Relaxed structures from a DFT study of S substituting for Sc at the coincidence interface of Al3Sc(111) with N-terminated wurtzite AlN(000-1)

They can include metastable forms and reference structures, such as a clean host or a free molecule. Learned potentials proposed many of the starting structures, and made any amorphous part.

A slab (Al133N52SSc26, net moment 2.3 μB), relaxed in r2SCAN with the first 42 atoms held:
212
Lattice="11.5584 0 0 -5.7792 10.0099 0 0 0 37.7" pbc="T T F"
N 8.093 0.797 13.529
N -0.288 1.554 13.53
Al 9.463 2.091 13.466
N 9.018 3.924 13.533
N 5.02 0.044 13.587
N 2.839 2.342 13.647
N 5.932 3.157 13.574
N 0.586 4.606 13.583
N 3.678 5.422 13.57
N 6.767 6.238 13.65
N -1.651 6.96 13.588
N 1.432 7.695 13.643
N 4.521 8.515 13.576
N -3.883 9.276 13.588
Al 3.24 0.523 14.183
Al 6.345 1.363 14.18
Al 1.031 2.829 14.208
Al 4.173 3.673 14.19
Al 7.252 4.425 14.202
Al -1.172 5.153 14.186
Al 1.919 5.875 14.188
Al 4.947 6.727 14.184
Al -3.413 7.491 14.183
Al -0.34 8.261 14.179
Al 2.761 9.023 14.195
Al 5.872 9.765 14.184
Al -2.12 7.066 16.731
Al -3.563 9.593 16.725
Al -0.656 9.577 16.728
Al 6.552 2.018 16.8
Al 0.74 2.106 16.828
Sc 3.612 2.074 16.824
Al 5.075 4.538 16.765
Al 7.989 4.525 16.83
Al -0.712 4.599 16.801
Al 2.209 4.629 16.763
Sc 6.587 7.032 16.822
Sc 0.801 7.121 16.827
Al 3.72 7.064 16.758
Al 2.271 9.589 16.826
Al 5.16 9.605 16.795
Sc 9.444 2.069 16.915
S 5.478 4.783 5.408
N 5.121 6.212 6.132
N 4.346 3.76 6.297
N 6.949 4.416 6.279
N 3.258 0.567 6.505
N 1.032 2.894 6.515
N -1.248 5.171 6.501
N -3.435 7.496 6.548
N -0.326 8.23 6.547
N 2.763 9.016 6.516
N -5.631 9.829 6.52
N 6.358 1.276 6.586
N 1.88 5.935 6.564
N 9.448 2.076 6.749
Al 8.094 0.76 6.831
Al -0.262 1.601 6.803
Al 2.755 2.379 6.759
Al 9.054 3.887 6.767
Al 0.536 4.67 6.805
Al -1.704 6.931 6.838
Al 1.502 7.714 6.846
Al 4.506 8.785 6.843
Al -3.909 9.253 6.837
Al 5.059 0.043 6.884
Al 3.561 5.438 6.944
Al 6.872 6.267 6.929
Al 5.945 2.951 7.024
N 2.883 2.374 8.7
N 4.584 8.443 8.727
N 4.988 0.009 8.821
Al 9.449 2.105 8.764
N 8.924 3.945 8.757
N 0.549 4.652 8.813
N 3.695 5.427 8.821
N 6.765 6.207 8.804
N -1.639 6.989 8.811
N 1.414 7.741 8.814
N -3.844 9.323 8.805
N 8.13 0.787 8.927
N -0.304 1.588 8.882
N 5.907 3.131 8.87
Al 6.346 1.292 9.237
Al 1.047 2.874 9.155
Al -1.219 5.179 9.178
Al 1.862 5.941 9.203
Al -3.417 7.512 9.196
Al 2.783 8.984 9.198
Al -5.644 9.783 9.175
Al 3.244 0.571 9.276
Al 4.139 3.642 9.316
Al 7.21 4.434 9.317
Al 5.012 6.708 9.311
Al -0.331 8.241 9.299
N 1.078 2.858 11.141
N -1.202 5.18 11.146
N 5.898 9.749 11.139
N 3.232 0.569 11.203
N 6.312 1.326 11.175
N 4.125 3.635 11.214
N 7.218 4.444 11.211
N 1.897 5.934 11.174
N 5.008 6.714 11.212
N -3.435 7.484 11.175
N -0.323 8.254 11.224
N 2.785 8.97 11.162
Al 8.099 0.773 11.498
Al -0.269 1.565 11.492
N 9.461 2.109 11.463
Al 9.01 3.949 11.592
Al 0.575 4.635 11.613
Al -1.658 6.96 11.638
Al -3.887 9.277 11.633
Al 5.01 0.042 11.661
Al 2.808 2.352 11.694
Al 5.912 3.123 11.658
Al 3.662 5.433 11.655
Al 6.785 6.236 11.685
Al 1.451 7.71 11.656
Al 4.552 8.514 11.658
Al 5.121 7.924 19.15
Sc 0.805 0.428 19.222
Al 3.675 0.389 19.169
Sc 6.568 0.368 19.219
Al 9.471 0.385 19.202
Al -0.662 2.932 19.205
Al 2.207 2.934 19.171
Al 5.118 2.895 19.151
Al 7.976 2.897 19.205
Sc -2.148 5.42 19.224
Al 0.766 5.409 19.152
Sc 3.67 5.41 19.224
Al 6.543 5.382 19.173
Al -3.547 7.926 19.17
Al -0.683 7.912 19.168
Al 2.255 7.909 19.17
Al 5.112 1.234 21.549
Sc -2.107 8.745 21.549
Sc 3.676 8.74 21.55
Al -0.654 1.239 21.568
Al 2.223 1.243 21.559
Al 8.005 1.233 21.565
Al -2.114 3.749 21.571
Al 3.665 3.746 21.558
Sc 6.548 3.733 21.556
Sc 0.781 3.753 21.552
Al -3.561 6.242 21.564
Al -0.672 6.244 21.554
Al 2.233 6.241 21.556
Al 5.117 6.239 21.565
Al -4.995 8.748 21.561
Al 0.784 8.741 21.551
Al 0.778 2.074 23.922
Sc 3.668 2.078 23.922
Al 6.563 2.084 23.931
Sc 9.455 2.075 23.938
Al -0.662 4.571 23.936
Al 2.229 4.579 23.923
Al 5.114 4.58 23.924
Al 8.006 4.575 23.93
Al -2.113 7.07 23.916
Sc 0.783 7.077 23.911
Al 3.679 7.069 23.913
Al -3.561 9.579 23.908
Al -0.659 9.586 23.908
Al 2.232 9.583 23.922
Al 5.12 9.58 23.917
Sc 6.563 7.072 23.95
Al 3.66 0.388 26.248
Al -0.674 7.913 26.246
Sc 0.778 0.404 26.271
Sc 6.57 0.421 26.256
Al 9.466 0.421 26.302
Al -0.684 2.9 26.338
Al 2.227 2.903 26.297
Al 5.123 2.936 26.283
Al 8.005 2.926 26.323
Sc -2.104 5.406 26.283
Al 0.788 5.418 26.285
Sc 3.678 5.418 26.294
Al 6.569 5.385 26.333
Al -3.55 7.899 26.316
Al 2.24 7.909 26.257
Al 5.117 7.913 26.304
Al 4.995 1.301 28.474
Al 0.781 8.653 28.466
Sc 0.793 3.744 28.644
Al -0.635 6.268 28.625
Sc 3.634 8.759 28.628
Al 2.215 1.205 28.68
Al 8.179 1.357 28.662
Al 3.67 3.79 28.701
Al -3.586 6.226 28.743
Al 2.261 6.249 28.691
Al -4.978 8.705 28.66
Sc -2.052 8.762 28.657
Al -0.65 1.204 28.832
Sc 6.535 3.681 28.766
Al -2.09 3.775 28.822
Al 5.166 6.257 28.79
Al 6.453 0.386 30.467
Al -2.133 6.93 30.892
Sc 0.783 7.317 30.941
Al 5.277 9.349 30.912
Al 0.937 1.97 31.049
Sc 3.849 2.007 30.955
Al -0.509 4.755 31.011
Al 3.723 7.034 30.975
Al -3.656 9.484 31.003
Al 4.95 4.646 31.055
Al 2.252 4.634 31.151
